Simulation summary

## MgLa3N (space group Pmmm), biaxially strained by -1% in the (010) plane
PET-OMat-S (machine-learned potential) results
ΔE vs. the undeformed cell: 1.368 meV atom⁻¹
direction-averaged in-plane stress σip (positive for tension): -0.795 GPa

## BiTlF6 (space group Fm-3m), +1.2% uniaxial strain along [001]
PBEsol results
ΔE vs. the undeformed cell: 1.651 meV atom⁻¹
σ_uniaxial (tensile > 0): 2.024 GPa

## Sn2GeSeTe2 (space group P3m1), biaxially strained by -2% in the (0001) plane
r²SCAN results
ΔE vs. the undeformed cell: 5.598 meV atom⁻¹
direction-averaged in-plane stress σip (positive for tension): -1.478 GPa

## ordered GaP0.2As0.8 (space group Imm2), biaxially strained by +3% in the (001) plane, cell otherwise fixed
GFN1-xTB (tight binding) results
ΔE vs. the undeformed cell: 16.14 meV atom⁻¹
direction-averaged in-plane stress σip (positive for tension): 3.401 GPa

## Al, +1.12% [001]/[110] shear strain
EAM (force field) results
ΔE vs. the undeformed cell: 0.206 meV atom⁻¹
shear stress σs: 0.354 GPa

## AlGaTeSSe (space group Pc), +2.25% [100]/[010] shear strain
PET-OMat-S+D3(BJ) (machine-learned potential) results
ΔE vs. the undeformed cell: 1.031 meV atom⁻¹
shear stress σs: 0.538 GPa

## HfS3 (space group Cmcm), +2% biaxial strain in the (010) plane, other dimensions held
rev-vdW-DF2 results
ΔE vs. the undeformed cell: 7.302 meV atom⁻¹
direction-averaged in-plane stress σip (positive for tension): 2.881 GPa

## scheelite-type BaWO4, under uniaxial strain of -2.4% in the [001] direction
PBEsol results
ΔE vs. the undeformed cell: 2.057 meV atom⁻¹
σ_uniaxial (tensile > 0): -1.417 GPa